formula	symmetry	method	result	expt.
GdTiO3	Pnma, #62	r²SCAN+U	mean atomic volume 11.9 Å3/atom	-
Heusler Co2NbAl	-	r²SCAN	net spin moment 0.50 Bohr magnetons per atom	saturation moment per atom = 0.338 μB (at 4.2 or 5 K)
Be2Si4C5	P42/nmc	r²SCAN	mass density 3.07 g/cm³; E_coh 6.05 eV/atom	-
ordered AgAu2Ga1.5Al1.5O6	Pc, #7	HSE06	formation energy per atom -1.45 eV/atom	-
SrY3Si4	Cmcm, #63	r²SCAN+rVV10	mass density 4.25 g/cm³; E_hull (compound itself excluded from the hull) 57 meV per atom; E_coh 5.06 eV/atom; total density of states (TDOS) at E_F 0.49 per eV per atom	-
Ti2AlN	P63/mmc	r²SCAN	formation energy per atom -1.29 eV/atom	-
Cu3O2	R-3m, #166	r²SCAN	maximum magnetic moment on an individual atom 0.25 μB; saturation magnetic polarisation J_s 0.18 T; unsigned degree of spin polarisation at E_F 16 %; energy change from FM to the most stable non-FM ordering 13 meV per magnetic atom	-
MgIn2N2	R-3m, #166	HSE06	calculated band gap 1.06 eV	-